When F solute atom at the [1-10]-axis Σ11 symmetric tilt CSL boundary on the (332) plane of fcc Cu (solute at the Cu site with the most free volume, 1 atom per 1.20 nm²) is calculated with DFT-r2SCAN (remark: this method missed its lab check), the segregation energy relative to a substitutional site in bulk Cu (negative = favorable segregation) is -0.52 eV.

When Mn at the Cu/rock-salt TaN coincidence interface (Cu(111) ∥ TaN(111), Ta-terminated) (area per solute 0.72 nm², supercell with 13:9 surface cells, rotation angle 13.9°, in-plane strains in TaN of -2.3% and -2.3%) is calculated with DFT-PBEsol (remark: not checked against measurements; an idealized interface, with no sites tried inside the TaN; the partner has distorted), the segregation energy at the preferred site with respect to the substitutional position in bulk Cu (negative = exothermic) is -0.07 eV.

We ran DFT-r2SCAN on La at the coincidence interface of Cu(111) with N-terminated TiN(111) (substituting for Cu 0.8 Å from the interface plane, one solute atom per 0.66 nm², matched at 4:3 surface cells, rotated by 30°, TiN strained by -2.4% and -2.4%) (remark: not checked against measurements; an idealized interface, with no sites tried inside the TiN; may depend strongly on the coverage; the two sides sheared, so it depends on the coverage) and found that its segregation energy relative to a substitutional site in bulk Cu (negative = favorable segregation) is -1.94 eV.